DFT results

Task: estimate the revTPSS result for TaNi3Al2 (P4/mmm).
Answer: ΔEf -0.51 eV per atom